At the DFT-PBEsol level, trigonal MgZn2Sb2 in P-3m1 shows a density of states within about 0.2 eV of the Fermi level of 0.186 states/eV per atom. At the vdW-DF2 level, cubic Ar in Pm-3n (under an applied pressure of 6 GPa) (remark: doubtful: the pseudopotential, basis or grid may have caused an error; without LO-TO splitting) shows a highest zone-center phonon frequency of 253 cm-1. According to DFT-PBEsol, hexagonal MoTaAlC in P-6m2 has a phonon-limited resistivity at 300 K of 20.9 μΩ cm. According to DFT-HSE06, tetragonal Cd3ZnS4 in P-4m2 has a calculated smallest direct gap of 2.315 eV.